When an orthorhombic HfRuSi(100) slab in Pnma, orthorhombic (slab thickness = 9.5 Å) is calculated with r2SCAN meta-GGA, the work function φ is 4.78 eV.
When a monoclinic Ba₄Sr₂Ca₃(010) slab in C2/m, monoclinic (slab thickness = 9.3 Å) is calculated with r2SCAN+rVV10, the work function φ is 2.50 eV.
When the (110) surface of SrMg4 in I4/m (15.2 Å film) is calculated with rev-vdW-DF2, the calculated bandgap is 0.00 eV.
When a film with its surfaces parallel to the (100) planes of YNiSiN (slab thickness of about 7 Å, surface indexed in the ordered cell) is calculated with r2SCAN meta-GGA, the work function φ is 3.59 eV.
We ran r2SCAN meta-GGA on As incorporated on the O sublattice (next to 1 Mg and 3 Nb) in trigonal Mg₃Nb₆O₁₁ in P3̄m1, trigonal (1 out of 22) and found that its calculated ε(lowest unoccupied) − ε(highest occupied) is 0.000 eV.
When an orthorhombic NbWMo₂(010) slab in Immm, orthorhombic (slab thickness = 9.0 Å) is calculated with DFT (PBEsol), the surface energy γ is 3.05 J/m2.
We ran HSE06+D3(BJ) on a neutral Pt vacancy defect (site 4 of 4) in trigonal HfPt₄Se₉Te in P3m1, trigonal (45 atoms per supercell, pure elements as reference) (remark: doubtful: it includes the strain energy of another functional's geometry) and found that its E_form is 4.76 eV.
When Hf incorporated on the Zr sublattice (7-fold site) in hexagonal Zr₅Ge₄ in P6₃/mcm, hexagonal (1 out of 20) is calculated with vdW-DF3-opt2 (remark: doubtful: it includes the strain energy of another functional's geometry), the substitution energy is 0.27 eV.
When Pd2NiZn in P4/mmm is calculated with r2SCAN meta-GGA, the density of states within about 0.4 eV of the Fermi energy is 0.874 states/eV per atom.
When tetragonal CsCuF₃ in I4/mcm, tetragonal is calculated with HSE06 hybrid DFT, the V/N is 17.4 Å^3/atom.
When monoclinic Zr₁₂Fe₆Al₁₇Ni in C2, monoclinic is calculated with r2SCAN meta-GGA (remark: not the ground state), the lattice parameter along the a axis is 15.78 Å, the unit cell dimension b is 9.034 Å and the lattice parameter c is 9.967 Å.
We ran DFT (PBEsol) on La incorporated on the Ac sublattice in monoclinic K₂AcBiSe₄ in P2/m, monoclinic (1 out of 4) and found that its substitution energy is -0.09 eV.
When the (010) surface of CaAs2 in P21/m (7.5 Å film) is calculated with r2SCAN meta-GGA, the surface energy γ is 0.67 J/m2.
We ran r2SCAN+D3(BJ)-ATM on a tetragonal Cs₂VF₄(100) slab in I4/mmm, tetragonal (slab thickness = 4.2 Å) (remark: not the ground state) and found that its ionization energy is 1.48 eV.
When monoclinic Zn₅In₂Te₄Se₄ in C2, monoclinic is calculated with r2SCAN meta-GGA, the E_f is -0.64 eV atom⁻¹.
When Ba incorporated on the Ti sublattice in C15 TiCo₂ (1 out of 8) is calculated with r2SCAN meta-GGA, the lattice parameter along the a axis is 6.701 Å, the average bond length at the dopant site (16 nearest neighbors) is 2.981 Å and the relative change in volume per atom is 5.689 %.
When an orthorhombic ZnInNO(100) slab in Pca2₁, orthorhombic (slab thickness = 11.7 Å) is calculated with r2SCAN meta-GGA, the EA is 4.84 eV.
We ran Stillinger-Weber (force field) on a tetragonal CdZnS₂(100) slab in P4̄m2, tetragonal (slab thickness = 13.8 Å) and found that its surface energy γ is 1.02 J/m2.
When a trigonal Mg₃RhAg₂(101̄0) slab in P3̄m1, trigonal (slab thickness = 3.9 Å) is calculated with r2SCAN meta-GGA, the calculated bandgap is 0.00 eV.
When a tetragonal Ti₂TaCo₃(101) slab in P4/mmm, tetragonal (slab thickness = 5.5 Å) is calculated with EAM (force field), the surface energy γ is 1.99 J/m2.
We ran HISS on orthorhombic dicopper tin trisulfide in Fdd2, orthorhombic and found that its calculated minimum vertical band gap is 0.973 eV.
When neutral interstitial F in trigonal W₃SnS₇Se in P3m1, trigonal (36-atom supercell) is calculated with r2SCAN+SOC, the density of states within about 0.4 eV of the Fermi energy is 0.120 states/eV per atom.
We ran r2SCAN meta-GGA on a cubic PdTl₂F₆(110) slab in Fm3̄m, cubic (slab thickness = 12.1 Å) and found that its surface energy γ is 0.15 J/m2.
We ran DFT-LDA on a nanosheet of monoclinic NbTeI₃ in P2/c, monoclinic (1L) and found that its electron effective mass m* is 0.91 m_e.
We ran DFT (PBEsol) on Si incorporated on the C sublattice in hexagonal Ta₄ZnC₂P in P6̄m2, hexagonal (1 out of 8) and found that its substitution energy is 3.23 eV.
We ran r2SCAN meta-GGA on rock-salt NbC in Fm-3m and found that its density of states within about 0.4 eV of the Fermi energy is 0.369 states/eV per atom.
When a tetragonal PtSe(101) slab in P4₂/m, tetragonal (slab thickness = 9.6 Å) is calculated with TASK, the EA is 4.75 eV.
We ran DFT (PBEsol) on Fe incorporated on the Pt sublattice in orthorhombic platinum silicide (1 out of 16) and found that its density of states within about 0.4 eV of the Fermi energy is 0.256 states/eV per atom.
In experiments on bulk CaCl2 (Pnnm), the band gap is 10.5 eV (single crystal, XPS and quantum yield). We ran HSE06 hybrid DFT on a tetragonal calcium chloride(101) slab (slab thickness = 3.5 Å) and found that its calculated minimum vertical band gap is 5.634 eV.
When Rh substituting for Al in chalcopyrite AgAlSe2 in I-42d (1 in 8) is calculated with DD-RSH-CAM, the calculated ε(lowest unoccupied) − ε(highest occupied) is 0.000 eV, the total spin moment ms of the cell is 2 Bohr magnetons and the largest local spin magnetic moment μ_spin is 1.644 Bohr magnetons.
We ran SevenNet-l3i5 (machine-learned potential) on a neutral Ir vacancy defect in orthorhombic RuIrO₄ in Cmmm, orthorhombic (24 atoms per supercell, pure elements as reference) and found that its E_form is 2.65 eV.
When Al incorporated on the Hf sublattice (10-fold site) in tetragonal Hf₃Te₂ in I4/mmm, tetragonal (6.67% Al-doped) is calculated with HSE06+D3(BJ), the density of states within about 0.4 eV of the Fermi energy is 0.346 states/eV per atom.